First-principles data

formula & space group & system & functional & remark & result \\
\hline
amorphous ternary oxide containing indium and zinc in a mole ratio of 1 to 5 & - & Zn atom (with a share of the trapped electrons; neighbours O at 1.96, 2.02 and 2.04 Å; nearest metal In at 2.55 Å; 2.52 Å from the defect) at an O vacancy holding one H (charge -1; as H on metal; the missing O was bonded to 4 Zn; nearest metals Zn at 1.9 Å, Zn at 1.9 Å, Zn at 2.0 Å, Zn at 2.5 Å and In at 3.0 Å) & LAK ΔSCF on r2SCAN geometries & not checked against measurements; a learned potential made the glass; it may ionize in a larger cell; metals trap two of the electrons, and in HSE06 such forms are almost never as stable as charge +1; without the cell's charged background, about 0.2 eV higher per unit of positive charge & core-level Zn 2p binding-energy shift (relative to its element's mean in the defect-free film) 0.11 eV \\
Zn diffusion along the (21-31) twin boundary in hcp Ru & - & - & r2SCAN & this method missed its lab check & segregation energy from its most stable site in bulk Ru (negative if bound) -0.62 eV \\
clean Si(001)-2×1 terminated by a monolayer of Sb & - & neutral Te atom on Si's site, A = 2.36 nm² per surface cell & RPBE//r2SCAN+rVV10 & r2SCAN+rVV10 missed its lab check & segregation energy from the ninth atomic layer to the second atomic layer (negative if favourable) -0.82 eV; segregation energy from the ninth atomic layer to the third atomic layer (between the dimer rows) (negative if favourable) -0.10 eV; segregation energy from the ninth atomic layer to the fourth atomic layer (under a dimer row) (negative if favourable) 0.27 eV; segregation energy from the ninth atomic layer to the sixth atomic layer (negative if favourable) -0.05 eV \\
CaF2 & Fm-3m & O on F's site next to interstitial F, charge 0, atom: F with 1 O at 1.48 Å and 3 Ca at 2.46 to 2.47 Å, part of the defect & r2SCAN ΔSCF & such values missed their lab check, which had only other elements; the ground state's spin is unsure & initial-state part of the F 1s shift (relative to the perfect crystal) 3.33 eV \\